Simulation summary

ordered In₀.₇₅Ga₀.₂₅Se (#156); PBE+D3 (remark: doubtful: it includes the strain energy of another functional's geometry); E_form: -0.53 eV per atom